Computed values

[LDA] ZrAu (Cmcm), on the lattice of ZrRh: density of states within about 0.2 eV of the Fermi level = 0.983 states/eV per atom, mean Fermi velocity = 2.666 10⁵ m/s